Compound, Space group, System, Theory, Result
Hf1 Si1 Ti1, No. 62, "(010) facet, 3.6 Å thick", r2SCAN meta-GGA, mean nearest-neighbour distance 2.576 angstrom; slab thickness between the outermost nuclei 2.022 angstrom; minimum nearest-neighbour distance 2.551 angstrom
Al1 Co6 Fe5, -, "thin (001)-oriented layer, approximately 12 Å thick, {110} in cubic notation, with copper replacing the outermost cobalt", DFT (PBEsol), mean nearest-neighbour distance 2.390 angstrom; distance between the outermost atomic planes 10.19 angstrom; shortest interatomic distance between a substituted site and the remainder of the film 2.424 angstrom
ordered Mg0.2Hg0.8Se0.2Te0.8, No. 44, "(100) facet, 9.1 Å thick", r2SCAN meta-GGA, mean nearest-neighbour distance 2.713 angstrom; slab thickness between the outermost nuclei 7.785 angstrom; minimum nearest-neighbour distance 2.555 angstrom
CaLa2P, R-3m, "(11-20) surface, 4.0 Å film", r2SCAN meta-GGA, mean nearest-neighbour distance 3.057 angstrom; slab thickness between the outermost nuclei 1.986 angstrom; minimum nearest-neighbour distance 2.790 angstrom
Ir1 Ta1 Zn2, No. 216, "(110) facet, 13.1 Å thick", r2SCAN meta-GGA, mean nearest-neighbour distance 2.608 angstrom; slab thickness between the outermost nuclei 12.46 angstrom; minimum nearest-neighbour distance 2.521 angstrom
MoNCl3 (molybdenum nitride trichloride), No. 2, "isolated sheet, 2 ML", r²SCAN+rVV10, mean nearest-neighbour distance 2.052 angstrom; distance between the outermost atomic planes 12.74 angstrom; average layer-to-layer distance 6.724 angstrom
Ca1 Cd1 I4, No. 12, "isolated sheet, 1 ML", HSE06+D3, mean nearest-neighbour distance 3.045 angstrom; distance between the outermost atomic planes 3.545 angstrom; lattice parameter along the a axis 4.380 angstrom; unit cell dimension b 7.618 angstrom
Ga2 Y3 Zn1, No. 123, "(110) facet, 7.4 Å thick", r2SCAN meta-GGA, mean nearest-neighbour distance 3.056 angstrom; slab thickness between the outermost nuclei 5.056 angstrom; minimum nearest-neighbour distance 2.995 angstrom
Mg1 Ni3, No. 194, "(0001) facet, 4.1 Å thick", DFT (PBEsol), mean nearest-neighbour distance 2.413 angstrom; slab thickness between the outermost nuclei 2.888 angstrom; minimum nearest-neighbour distance 2.339 angstrom
BaPdTe, I41md, "(100) surface, 9.2 Å film", r2SCAN meta-GGA, mean nearest-neighbour distance 2.858 angstrom; slab thickness between the outermost nuclei 7.469 angstrom; minimum nearest-neighbour distance 2.585 angstrom
Ti3Ru, Cmcm, "(010) surface, 8.8 Å film", r2SCAN meta-GGA, mean nearest-neighbour distance 2.597 angstrom; slab thickness between the outermost nuclei 6.544 angstrom; minimum nearest-neighbour distance 2.558 angstrom
ordered Cd0.5Zn0.5S, No. 8, "(010) facet, 9.8 Å thick", HSE06 hybrid DFT, mean nearest-neighbour distance 2.362 angstrom; slab thickness between the outermost nuclei 8.360 angstrom; minimum nearest-neighbour distance 2.262 angstrom